Simulation summary

barium aluminum silicide BaAlSi (space group P-6m2, #187) | DFT (r2SCAN) | Al EFG V_zz: 0.42 10²¹ V/m² | aluminum quadrupole asymmetry parameter: 0.00 | ²⁷Al quadrupolar coupling constant: 1.47 MHz
Ba2Al intermetallic (space group C2/m, #12) | DFT (r2SCAN) | Al EFG V_zz: -0.41 10²¹ V/m² | aluminum quadrupole asymmetry parameter: 0.84 | ²⁷Al quadrupolar coupling constant: 1.44 MHz